Computed values

| Crystal | Functional | Remark | Result |
|---|---|---|---|
| a-Cu71Mo29 (at.%) | r2SCAN meta-GGA | a learned potential made the glass | density 9.266 g/cm³; mean coordination 12.333; mean bond length 2.643 Å; formation energy 0.244 eV/atom |
| non-crystalline (SnO2)0.83(Al2O3)0.111(Ga2O3)0.058 | r2SCAN+rVV10 | a learned potential made the glass | density 5.995 g/cm³; Young's modulus 140.976 GPa; mean coordination of the cations 5.591; mean bond length 2.016 Å; formation energy -2.007 eV/atom |
| amorphous Ge23Sn14Te32Se31 | r2SCAN+rVV10 | a learned potential made the glass | density 5.23 g/cm³ |
| amorphous Ge31Si13In12Se44 | r2SCAN+rVV10 | a learned potential made the glass | density 4.73 g/cm³ |
| amorphous In63Zn22Hf8Sn7 oxide | r2SCAN+rVV10 | a learned potential made the glass | density 6.930 g/cm³; Young's modulus 114.032 GPa; mean coordination of the cations 5.413; mean bond length 2.119 Å; formation energy -1.932 eV/atom |
| non-crystalline Sb44Se56 (at.%) | r2SCAN+rVV10 | a learned potential made the glass | density 5.270 g/cm³; Young's modulus 20.628 GPa; mean coordination 2.567; mean bond length 2.664 Å; formation energy -0.166 eV/atom |
| amorphous In49Zn22Sn17W12 oxide | r2SCAN+rVV10 | a learned potential made the glass | density 6.710 g/cm³; Young's modulus 97.488 GPa; mean coordination of the cations 5.373; mean bond length 2.076 Å; formation energy -1.836 eV/atom |
| a-Zr73W27 (at.%) | r2SCAN meta-GGA | a learned potential made the glass | density 9.071 g/cm³; mean coordination 12.493; mean bond length 3.127 Å; formation energy 0.203 eV/atom |
| amorphous Ge22Se48Te30 | r2SCAN+rVV10 | a learned potential made the glass | density 4.684 g/cm³; Young's modulus 15.544 GPa; mean coordination 2.480; mean bond length 2.490 Å; formation energy -0.080 eV/atom |
| non-crystalline Ga8Sb24Te68 (at.%) | a learned potential | - | density 5.858 g/cm³; number density 29.020 atoms/nm³; mean coordination 3.014 |
| amorphous Ge20As17Si15S48 | r2SCAN+rVV10 | a learned potential made the glass | density 3.039 g/cm³; Young's modulus 22.680 GPa; mean coordination 2.827; mean bond length 2.287 Å; formation energy -0.318 eV/atom |
| non-crystalline Al25Hf12.5O62.5 (at.%) | r2SCAN+rVV10 | a learned potential made the glass | density 5.72 g/cm³ |
| amorphous Fe58Cr32B10 | r2SCAN meta-GGA | a learned potential made the glass | density 7.11 g/cm³ |
| non-crystalline (Al2O3)0.65(Na2O)0.35 | r2SCAN+rVV10 | a learned potential made the glass | density 2.662 g/cm³; Young's modulus 87.326 GPa; mean coordination of the cations 4.489; mean bond length 2.025 Å; formation energy -2.919 eV/atom |
| amorphous Si83Ta9Y8 oxide | a learned potential | - | density 2.841 g/cm³; number density 65.263 atoms/nm³; mean coordination of the cations 4.251 |
| non-crystalline (Al2O3)0.77(Y2O3)0.23 | r2SCAN+rVV10 | a learned potential made the glass | density 3.66 g/cm³ |
| non-crystalline (TiO2)0.77(HfO2)0.23 | r2SCAN+rVV10 | a learned potential made the glass | density 5.36 g/cm³ |
| non-crystalline Si0.79Ca0.15Al0.06O1.257N0.375 | r2SCAN+rVV10 | a learned potential made the glass | density 2.571 g/cm³; Young's modulus 94.710 GPa; mean coordination of the cations 4.306; mean bond length 1.833 Å; formation energy -2.545 eV/atom |
| non-crystalline Ag17Se83 (at.%) | r2SCAN+rVV10 | a learned potential made the glass | density 5.25 g/cm³ |
| non-crystalline Ta0.41Si0.36Y0.13Ti0.1O1.278N0.574 | a learned potential | - | density 5.466 g/cm³; number density 72.712 atoms/nm³; mean coordination of the cations 5.020 |
| non-crystalline (HfO2)0.601(La2O3)0.266(Ta2O5)0.133 | r2SCAN+rVV10 | a learned potential made the glass | density 7.942 g/cm³; Young's modulus 111.685 GPa; mean coordination of the cations 6.595; mean bond length 2.255 Å; formation energy -3.643 eV/atom |
| non-crystalline Ga9Se82S9 (at.%) | r2SCAN+rVV10 | a learned potential made the glass | density 4.145 g/cm³; Young's modulus 14.459 GPa; mean coordination 2.247; mean bond length 2.352 Å; formation energy -0.057 eV/atom |
| non-crystalline Si15As14Te71 (at.%) | a learned potential | - | density 4.998 g/cm³; number density 28.587 atoms/nm³; mean coordination 2.566 |
| non-crystalline Ge22Si9Sb5Te64 (at.%) | r2SCAN+rVV10 | a learned potential made the glass | density 5.149 g/cm³; Young's modulus 20.061 GPa; mean coordination 2.690; mean bond length 2.671 Å; formation energy 0.044 eV/atom |
| amorphous Zr37La36Hf27 oxynitride with 30% N | r2SCAN+rVV10 | a learned potential made the glass | density 6.81 g/cm³ |
| non-crystalline Ge41Sb23Se36 (at.%) | r2SCAN+rVV10 | a learned potential made the glass | density 5.235 g/cm³; Young's modulus 35.878 GPa; mean coordination 3.080; mean bond length 2.567 Å; formation energy -0.036 eV/atom |
| non-crystalline (ZnO)0.8(HfO2)0.2 | r2SCAN+rVV10 | a learned potential made the glass | density 6.54 g/cm³ |
| amorphous Si45Ta33Al22 oxide | a learned potential | - | density 3.914 g/cm³; number density 64.799 atoms/nm³; mean coordination of the cations 4.395 |
| amorphous Zr76Si13Al11 oxide | r2SCAN+rVV10 | a learned potential made the glass | density 4.923 g/cm³; Young's modulus 137.522 GPa; mean coordination of the cations 5.990; mean bond length 2.069 Å; formation energy -3.513 eV/atom |
| amorphous Co84Hf16 | r2SCAN meta-GGA | a learned potential made the glass; some cells are partly ordered | density 10.4 g/cm³ |
| a-Fe58Co32B10 (at.%) | r2SCAN meta-GGA | a learned potential made the glass | density 7.866 g/cm³; mean coordination 12.5; mean bond length 2.515 Å; formation energy 0.047 eV/atom |
| non-crystalline Ga7Sb17Te15.2Se60.8 (at.%) | a learned potential | - | density 5.039 g/cm³; number density 32.632 atoms/nm³ |